crystal	case	theory	remark	result
V_O with 2 added F near the a-HfO2/a-SiO2 interface	within non-crystalline HfO2, 2.0 Å from interface no. 1	DFT (r2SCAN)	one site in one model; a nearby site is lower; a lower state of another sort isn't counted; not checked against measurements	binding energy of 2 F relative to free atoms (positive = bound), in charge state +1 before and after 9.69 eV
V_S carrying 2 extra F atoms near the amorphous HfO2/single-layer MoS2 interface	z = 1.5 Å into the MoS2 monolayer, with z = 0 at interface 1	HISS	one site in one model; the defect moves or rebonds away from this site; includes a wider rearrangement of the stack; not checked against measurements	binding energy (positive if bound) relative to 2 free F atoms (Fermi level at the VBM of monolayer MoS2) 8.67 eV
an N vacancy with added 2 F near the interface of SiO2 on GaN(1-100)	0.5 Å into the GaN from interface 1	HISS	one site in one model; includes a wider rearrangement of the stack; not checked against measurements	binding energy of 2 F relative to free atoms (positive = bound), in charge state +1 before and after 10.01 eV
V_O with 2 added F near the a-HfO2/a-Al2O3 interface	within non-crystalline Al2O3, 0.1 Å from interface no. 1	HISS	one site in one model; the defect moves or rebonds away from this site; a lower structure may be missing; includes a wider rearrangement of the stack; its depth differs with its charge; not checked against measurements	binding energy of 2 F relative to free atoms (positive = bound), in charge state +2 before and after 6.09 eV; binding energy against dissociation into 2 free F atoms (positive = bound), at EF = EV of amorphous HfO2 6.09 eV; Eb relative to 2 free F atoms (positive if bound), EF at midgap of a-HfO2 8.72 eV